Compound & Space group & System & Theory & Remark & Local moment on the Hf atom (charge -1, in its PAW sphere) [μB] \\
\hline
rutile MgF2 & P42/mnm & Hf on Mg's site & r2SCAN & the spin is unsure & 0.59 \\